First-principles data

When KCaGa2Sn2 in P63/mmc, No. 194 is calculated with r2SCAN meta-GGA, the shear modulus is 23 GPa and the Young's modulus is 57 GPa. We ran DFT (PBE) on Gd2Pt17 in R-3m, No. 166 and found that its shear modulus is 36 GPa and its Young's modulus is 103 GPa. We ran r2SCAN+rVV10 on Ga(OH)F2 in Cc, No. 9 and found that its shear modulus is 59 GPa and its Young's modulus is 142 GPa. We ran r2SCAN meta-GGA on Sc2Ni2In in P4/mbm and found that its shear modulus is 46 GPa and its Young's modulus is 121 GPa. We ran r2SCAN meta-GGA on LuRe2CP in Cmcm, No. 63 and found that its shear modulus is 70 GPa and its Young's modulus is 190 GPa. When Al4CO4 in Cmc21 is calculated with r2SCAN meta-GGA, the shear modulus is 73 GPa and the Young's modulus is 186 GPa. When CaZnSn in P-6m2, No. 187 is calculated with r2SCAN meta-GGA, the shear modulus is 31.7 GPa and the Young's modulus is 77.4 GPa. When YBeGa in P-6m2, No. 187 (NSP calculation) is calculated with r2SCAN meta-GGA, the shear modulus is 64 GPa and the Young's modulus is 153 GPa. We ran r2SCAN+rVV10 on Bi2C40(CO3)3 in R3, No. 146 and found that its shear modulus is 83 GPa and its Young's modulus is 203 GPa. We ran r2SCAN meta-GGA on PdP3 in Im-3, No. 204 and found that its shear modulus is 58 GPa and its Young's modulus is 149 GPa. When CaCuN in P4/mmm is calculated with r2SCAN+rVV10, the shear modulus is 57 GPa and the Young's modulus is 144 GPa. When SrV2O6 in Pmn21, No. 31 is calculated with r2SCAN+rVV10, the shear modulus is 11 GPa and the Young's modulus is 27 GPa. We ran r2SCAN meta-GGA on RbCuMoS4 in I-4 and found that its shear modulus is 11 GPa and its Young's modulus is 28 GPa. We ran DFT (PBE) on L12 TiZn3 in Pm-3m, No. 221 and found that its shear modulus is 34 GPa and its Young's modulus is 92 GPa. When TiNiSi-type MnCoSi is calculated with r2SCAN meta-GGA, the shear modulus is 93 GPa and the Young's modulus is 236 GPa. We ran r2SCAN meta-GGA on ScTiCr2B6 in Amm2, No. 38 (NSP calculation) and found that its shear modulus is 230 GPa and its Young's modulus is 532 GPa.